Computed values

At the LAK ΔSCF on r2SCAN geometries level, a Ta atom (bonded to 6 N at 2.13 to 2.30 Å; 4.4 Å into the electrode from the electrode's outer plane) in a stack of non-crystalline Al2O3 confined between the (001) faces of two TaN electrodes (remark: atoms' shifts narrowly missed their lab check; one small model of the interface; the stack has a lower, rebuilt form) shows a shift in Ta 4f core-electron binding energy (CEBE) on going from TaF5 gas (vacuum-level zero) to the solid (Fermi-level zero) of -11.71 eV and a ΔE_B(Ta 4f) relative to the mean line inside the electrode of -0.03 eV.